DFT results

Formula; Symmetry; System; Functional; Remark; Average volume per atom [Å³ per atom]
Ga3Mo2; No. 83; -; DFT (PBE); -; 15.5
N2NbV; No. 156; at 6 gigapascals; CHGNet 0.3.0 (machine-learned potential); doubtful: it relaxed to a cell whose proportions differ from the given one's by over 8%; 11.7
NbWCN; P3m1; +1.2% biaxial strain in the (0001) plane; DFT (PBE); -; 11.1
O6Sr2TiZr; No. 123; at 6 gigapascals; rigid-ion Morse (force field); -; 12.9